Computed values

Within transition-state theory on rev-vdW-DF2//r2SCAN+rVV10, RuO4 adsorbed on a full inhibitor layer of pivalic acid (bound by tBuCOOH + OH* → C5H9O2* + H2O; 0.7 per nm²) on methylated amorphous SiO$_{2}$ with 2.8 Si-CH$_{3}$/nm² and 1.4 OH/nm² (model of SiOCH) (1.45 nm² surface unit cell, gas-phase pressure of 10 Pa) (remark: not checked against measurements; one patch of a glass that a learned potential made; the slab may have a lower form; with estimated vibrations) is found to have a log10(θ) at adsorption-desorption equilibrium for the intact molecule, 250 °C, reactions ignored of -7.8.
Within transition-state theory on rev-vdW-DF2//r2SCAN+rVV10, tetrakis(dimethylamido)hafnium adsorbed on a full inhibitor layer of 1,2,4-triazole (bound by triazole → C2H3N3*; 3.8 per nm²) on clean Ru(0001) (1.57 nm² surface unit cell, gas-phase pressure of 10 Pa) (remark: not checked against measurements; with estimated vibrations) is found to have a log10(θ) at adsorption-desorption equilibrium for the intact molecule, 250 °C, reactions ignored of -8.8.
Within transition-state theory on optB88-vdW//r2SCAN+rVV10, MoCl5 adsorbed on a full inhibitor layer of pyridine (bound by pyridine → C5H4N* + ½ H2; 4.7 per nm²), less one molecule per cell, on bare W(110) (1.48 nm² cell, gas at 10 Pa) (remark: not checked against measurements; the inhibitors move aside, over an unknown barrier; with estimated vibrations) is found to have a log10(θ) at adsorption-desorption equilibrium for the intact molecule, 400 °C, reactions ignored of 0.0.
Tricarbonyl(cycloheptatriene)molybdenum adsorbed on clean Cu(111) (0.88 nm² surface unit cell, gas-phase pressure of 10 Pa) was studied in transition-state theory on rev-vdW-DF2//r2SCAN+rVV10 (remark: this method missed its lab check on desorption; the adsorbed molecule has a nearly broken bond), where its log10(θ) at adsorption-desorption equilibrium for the intact molecule, 250 °C, reactions ignored equals -6.5.